Computed values

TiS in P-6m2 | r2SCAN+rVV10 | ΔH<sub>f</sub> -1.70 eV per atom; vs lab value: TiS (P63/mmc): formation enthalpy = -282.1 kJ/mol (298.15 K)